First-principles data

Compound & Symmetry & Functional & Remark & ΔH_mix relative to MgCd4Te5 (Imm2) and MgCd4S5 (Imm2) [meV per atom] \\
\hline
MgCd4Te2S3 & Cm & r²SCAN+D3(BJ) & doubtful: it includes the strain energy of another functional's geometry & 33.26 \\